At the r2SCAN+rVV10 level, the band of the symmetric Hf-C stretch of CH bonded to two C and Hf (mixed with the skeletal bend at Hf bonded to five C and three O; one mode per cell) at the reacting site after the step O-Hf(C5H5)(NMe2)(OH)* + H2O → O-Hf(C5H5)(OH)2* + HNMe2 (earlier: HfCp(NMe2)3 binds at O-H and loses NMe2 as HNMe2, then H2O replaces the grafted group's NMe2 with OH, releasing HNMe2) on α-cristobalite SiO2(101) slab bearing 4.9 single silanols (≡Si-OH) per square nanometer of surface (1.6 nm² cell) (remark: the product may have lower forms; less sure, as it couples to atoms that were held) shows a fraction of the band's vibrational character from the assigned motion of 54 %.